{"formula": "Mo-Cr-In compound MoCr4In", "sg": "F-43m", "xc": "DFT-r2SCAN", "volume [Å³ per atom]": 13.4}